Compound, Symmetry, Case, Method, Remark, Result
Ir2 Mg3 Rh1 Sn3, No. 189, in the unit cell of Mg3Ir2RhGa3, HSE12s+SOC, -, density of states N(E) averaged over approximately E_F ± 0.2 eV 0.300 states/eV per atom
Ba2SnNbO6, Fm-3m, -, DFT-PBEsol, -, density of states N(E) averaged over approximately E_F ± 0.2 eV 0.184 states/eV per atom; Hill shear modulus 64.42 GPa; Young's modulus E in the Hill approximation 167.3 GPa; C11 252.3 GPa; C12 81.08 GPa; C44 53.19 GPa
θ-MnN, No. 139, ε_biax = +2.4% in the (001) plane, MACE-MPA-0 (machine-learned potential), -, frequency of the highest optical mode at Γ in the computed cell 376.1 cm-1; elastic strain energy 6.612 meV per atom; average of the two in-plane principal stresses (tension taken as positive) 4.949 GPa
Cu2CdSiS2Te2, C2, -1% uniaxial strain along [001], PET-OMat-S (machine-learned potential), without LO-TO splitting, maximum zone-center phonon frequency (no LO-TO splitting) 442 cm-1
Ba1 O6 P1 Pd1, No. 149, -, r2SCAN+rVV10, -, formation energy -1.78 eV/atom
Al1 Ga3 N3 P1, No. 160, -, DFT-PBEsol, -, Debye temperature from elastic constants 574.1 K
C1 S2, No. 167, P = 2 GPa, rVV10, -, lowest zone-center optical phonon frequency (negative if imaginary) 21.55 cm-1
V6NbMo, Amm2, -, DFT-r2SCAN, -, dimensionless electron–phonon coupling λ_el-ph 1.343; mean free path l_e of conduction electrons at room temperature 1.616 nm